First-principles data

Task: estimate the r2SCAN meta-GGA result for an O atom (bonded to 2 Ga and 1 Zn; 2.49 Å from the defect) at an O vacancy holding two H (charge +2; as one H on metal and a hydroxyl; the missing O was bonded to 3 Ga; nearest metals Ga at 1.6 Å, Ga at 2.1 Å, Ga at 2.7 Å, Ga at 2.9 Å and In at 3.4 Å) in amorphous InGaZnO4 (cooled at 3 K/ps) (remark: not checked against measurements; a learned potential made the glass; includes a lasting rearrangement of the glass; without the cell's charged background, about 0.2 eV higher per unit of positive charge; with the core hole its sign may differ).
Answer: O 1s binding energy shift in the initial-state approximation, relative to the O mean in the pristine film 0.02 eV and initial-state O 1s core-level binding energy shift relative to the same atom in the defect-free structure -0.21 eV

Q: What does PBEsol on HSE06 geometries give for the model's only O atom bonded to four Al in the amorphous Al2O3 in a stack of Al2O3/SiO2/(001) Si heterostructure (remark: atoms' shifts narrowly missed their lab check; one small model of the interface; includes this model's interface dipole)?
A: The initial-state O 1s binding-energy shift (relative to the mean line inside the amorphous SiO2 on the channel's upper face) is -0.09 eV.

Task: estimate the r2SCAN meta-GGA result for an O atom (bonded to 2 In and 2 Zn; 3.81 Å from the defect) at interstitial H (charge +1; as a hydroxyl; nearest metals Zn at 2.5 Å, In at 2.6 Å, In at 2.7 Å, In at 2.9 Å and In at 3.2 Å) in non-crystalline In–Ga–Zn oxide with [In]:[Ga]:[Zn] = 2:1:1 (remark: not checked against measurements; a learned potential made the glass; without the cell's charged background, about 0.2 eV higher per unit of positive charge; with the core hole its sign may differ).
Answer: O 1s binding energy shift in the initial-state approximation, relative to the O mean in the pristine film 0.10 eV and initial-state O 1s core-level binding energy shift relative to the same atom in the defect-free structure 0.10 eV